Computed values

Ca3YNi8 (space group Cm), neutral antisite Ca on the Ni sublattice (Ca(Ni)) (site 2 of 4), 36-atom simulation cell by HSEsol → density of states within about 0.4 eV of the Fermi energy 0.466 states/eV per atom
Ag2Cu3Al8 (space group Cmmm), Zn atom occupying an Ag lattice site (Zn(Ag)), 1 out of 4 by vdW-DF-C09 → density of states within about 0.4 eV of the Fermi energy 0.275 states/eV per atom
Zr5Sb3As (space group P63/mcm), P atom occupying a Sb lattice site (P(Sb)), 1 out of 12 by r²SCAN → density of states within about 0.4 eV of the Fermi energy 0.522 states/eV per atom
RuRh4Pt7 (space group P-3m1), Pd atom occupying a Rh lattice site (Pd(Rh)) (site 1 of 2), 25% Pd substitution by r²SCAN+SOC → density of states within about 0.4 eV of the Fermi energy 1.383 states/eV per atom
Hf2Mn3Ga (space group P63/mmc), Pb substituting for Ga, 1 in 6 by HSE06 → density of states within about 0.4 eV of the Fermi energy 0.536 states/eV per atom
La3Pt7Ag2 (space group C2/m), neutral antisite Pt on the Ag sublattice (Pt(Ag)), 36-atom simulation cell by HSE06 → density of states within about 0.4 eV of the Fermi energy 0.438 states/eV per atom
Co5Pd3 (space group I4/mmm) by r²SCAN → density of states within about 0.4 eV of the Fermi energy 0.860 states/eV per atom, degree of spin polarisation around EF -70.59 %, maximum spin magnetic moment on a single atom 2.053 μ_B
Hf2Ti3Nb3C4 (space group P3m1), P atom occupying a C lattice site (P(C)) (site 3 of 4), 1 out of 16 by MS-PBEl → density of states within about 0.4 eV of the Fermi energy 0.655 states/eV per atom
ScPdSn (space group P-62c), Cd atom occupying a Pd lattice site (Cd(Pd)) (10-fold site), 1 out of 12 by r²SCAN+rVV10 (remark: doubtful) → density of states within about 0.4 eV of the Fermi energy 0.329 states/eV per atom
ZrAg2In (space group P4mm) by r²SCAN → density of states within about 0.4 eV of the Fermi energy 0.560 states/eV per atom
Si6CGe5 (space group Pm), Sn substituting for Ge (site 2 of 5), 1 in 20 by GFN1-xTB (tight binding) → density of states within about 0.4 eV of the Fermi energy 0.119 states/eV per atom
ScPdSi (space group Pnma) by HSE06 → density of states within about 0.4 eV of the Fermi energy 0.342 states/eV per atom